Calculated properties

amorphous Sn54In46 oxide; r2SCAN+rVV10 (remark: a learned potential made the glass); density: 6.728 g/cm³; Young's modulus: 118.829 GPa; mean coordination of the cations: 5.814; mean bond length: 2.112 Å; formation energy: -1.779 eV/atom
amorphous Ge33S67; r2SCAN+rVV10 (remark: a learned potential made the glass); density: 2.70 g/cm³
glassy Ge32Sb20S48 (at.%); a learned potential; density: 3.905 g/cm³; number density: 37.342 atoms/nm³; mean coordination: 2.856
melt-quenched amorphous Cu67Ta28Si5 (at.%); r²SCAN (remark: a learned potential made the glass); density: 11.513 g/cm³; mean coordination: 12.157; mean bond length: 2.669 Å; formation energy: 0.099 eV/atom
glassy (Y2O3)0.588(Al2O3)0.092(ZrO2)0.168(HfO2)0.151; r2SCAN+rVV10 (remark: a learned potential made the glass); density: 5.43 g/cm³
amorphous Fe69Cr21Nb10; r²SCAN (remark: a learned potential made the glass); density: 7.584 g/cm³; mean coordination: 12.72; mean bond length: 2.659 Å; formation energy: 0.246 eV/atom
amorphous Sb57Se43; r2SCAN+rVV10 (remark: a learned potential made the glass); density: 5.586 g/cm³; Young's modulus: 24.597 GPa; mean coordination: 2.737; mean bond length: 2.739 Å; formation energy: -0.084 eV/atom
melt-quenched amorphous Ca68Ti20Fe12 (at.%); r²SCAN (remark: a learned potential made the glass; the alloy has partly unmixed; some cells are partly ordered); density: 2.11 g/cm³
amorphous Si61Ga39 oxide; r2SCAN+rVV10 (remark: a learned potential made the glass; the cells have voids); density: 2.98 g/cm³
glassy (Al2O3)0.493(SiO2)0.299(ZrO2)0.209; r2SCAN+rVV10 (remark: a learned potential made the glass); density: 3.381 g/cm³; Young's modulus: 130.883 GPa; mean coordination of the cations: 4.703; mean bond length: 1.842 Å; formation energy: -3.216 eV/atom
glassy In17Ge15Se68 (at.%); r2SCAN+rVV10 (remark: a learned potential made the glass); density: 4.77 g/cm³
glassy Si0.6B0.3Al0.1O1.377N0.282; r2SCAN+rVV10 (remark: a learned potential made the glass); density: 2.322 g/cm³; Young's modulus: 78.452 GPa; mean coordination of the cations: 3.677; mean bond length: 1.595 Å; formation energy: -2.479 eV/atom
glassy Si0.68Al0.32O0.439N0.934; r2SCAN+rVV10 (remark: a learned potential made the glass); density: 2.93 g/cm³
amorphous Hf60Y16Zr16Mg8 oxide; r2SCAN+rVV10 (remark: a learned potential made the glass); density: 7.88 g/cm³
glassy (SiO2)0.844(Al2O3)0.116(Ta2O5)0.04; a learned potential; density: 2.606 g/cm³; number density: 66.289 atoms/nm³; mean coordination of the cations: 4.072
glassy Si0.82Mg0.18O0.465N0.903; r2SCAN+rVV10 (remark: a learned potential made the glass); density: 2.927 g/cm³; Young's modulus: 187.852 GPa; mean coordination of the cations: 4.163; mean bond length: 1.796 Å; formation energy: -1.667 eV/atom